DFT results

Task: estimate the HSEsol result for CoSc₅(100) (space group C2/m) (15.2 Å thick).
Answer: calculated band gap 0.0 eV

Q: What does evGW@r2SCAN give for Mg₃O₆Sn₂Zn (space group Pm)?
A: The calculated widest gap near the Fermi level is 3.416 eV and the calculated gap between filled and empty levels is 3.416 eV.

Q: What does PBEsol give for a neutral lanthanum-site vacancy in AlLa₃O (space group Pm3̄m) (40-atom supercell, elemental reference states) (remark: doubtful)?
A: The formation energy is 1.9 eV.

Task: estimate the PBEsol result for the (100) surface of CoPdNi (space group C2/m) (10.6 Å film).
Answer: surface energy 2.1 J/m2

Q: What does PET-OMat-S (machine-learned potential) give for IrPt₁₂Rh₂ (space group I4/m)?
A: The elastic constant C44 is 80.47 GPa, the highest zone-centre vibration of the computed cell is 181.9 cm⁻¹, the energy of mixing from RhPt4 and IrPt4 in the I4/m structure is -1.173 meV/atom, the Poisson's ratio (Hill average) is 0.381, the longitudinal speed of sound in a polycrystal is 4.036 km/s and the transverse speed of sound in a polycrystal is 1.771 km/s.

Task: estimate the r²SCAN result for Ga substituting for Si (next to 6 Pt and 3 Ti) in Ti3Pt4Si4 (space group C2/m) (1 in 12).
Answer: lattice constant a 7.831 Å, lattice constant b 12.66 Å, lattice constant c 3.893 Å, mean distance from the doped site to its 9 nearest neighbours 2.638 Å and change in volume per atom 0.568 %

Task: estimate the WC result for Al₂Ta₃(100) (space group P4/mbm) (17.3 Å thick).
Answer: work function 4.4 eV

Task: estimate the HSE06 result for B₂Nb₅P (space group I4/mcm).
Answer: density of states within about 0.4 eV of the Fermi level 0.203 states/eV per atom, shear modulus (Hill average) 181.8 GPa, Young's modulus (Hill average) 439.7 GPa, elastic constant C11 508.1 GPa, elastic constant C12 119.6 GPa and elastic constant C13 139.4 GPa